Computed values

r2SCAN+rVV10 predicts that LiPtIn2 (Fm-3m) has a mean atomic volume of 17.3 Å3/atom. PBEsol gives Li3IrPd2 (P-6m2) a mean atomic volume of 13.3 Å3/atom. r2SCAN+rVV10 predicts that RbFeSe2 (C2/c) has a mean atomic volume of 29.0 Å3/atom. r2SCAN predicts that PaNi5 (F-43m) has a mean atomic volume of 12.9 Å3/atom. r2SCAN gives LuAg4Zn2 (I4/mmm) a mean atomic volume of 17.7 Å3/atom. r2SCAN gives Sc3TaC2 (R-3m) a mean atomic volume of 16.3 Å3/atom. r2SCAN+rVV10 predicts that NaBiP2S6 (Pc) has a mean atomic volume of 22.2 Å3/atom. r2SCAN predicts that Na5SrSnSb (R3m) has a mean atomic volume of 28.9 Å3/atom.